corundum (Al2O3), F_{O}-C_{O} pair, charge -3, atom: Al with 1 F at 1.89 Å, 2 O at 1.89 to 1.96 Å and 1 C at 2.07 Å, part of the defect | r²SCAN (remark: leaves out electrons in basins with no nucleus) | Al Bader charge q (ground state) 2.22 e | change in Al Bader charge relative to the perfect crystal -0.29 e